HSE06 on r2SCAN geometries run on Cl/Si(111) with one Cl atop every surface Si atom, recoil ejection of SiCl from the surface, kick 25° from the outward normal at a random open azimuth to the group SiCl as a whole, which has 3 Si-Si bonds to the surface and whose Si lies 2.06 Å below the highest atom, 1.15 nm² cell at 0 K (remark: the same calculation in r2SCAN missed its lab check on differences between elements' cohesive energies) finished: frozen-atom removal energy (to take neutral SiCl far away with every atom frozen) = 6.22 eV